DFT results

compound & case & theory & remark & result \\
\hline
gas-phase oxidative addition of CH$_3$OH to [Rh(acac)(cod)] to give [RhH(CH$_3$O)(acac)(cod)] & acac: acetylacetonate, cod: 1,5-cyclooctadiene & ωB97X-D3(BJ) & a species has a lower, rearranged form & O–H distance in the product (broken bond) 2.41 Å; MBO of the broken O–H bond in the product 0.02; r(Rh–O) for the bond formed in the product 1.97 Å; Mayer bond order of the new Rh-O bond in the product 0.72; r(Rh–H) for the bond formed in the product 1.51 Å; Mayer bond order of the new Rh-H bond in the product 0.86 \\
the gas-phase abstraction Mo((CH3)3CN)2Cl2 + OH → Mo(CH3C(CH2)(CH3)N)((CH3)3CN)Cl2 + H2O & - & ωB97X-D3(BJ) & - & new O–H bond length in the second product 0.96 Å; BO_Mayer(O–H) of the new bond in product 2 1.00; Hirshfeld (stockholder) charge on the second product's O atom -0.33 e \\